Simulation summary

Yb3Cd2As2Se2 (space group R-3m) was studied in r²SCAN, where its bulk modulus equals 56 GPa.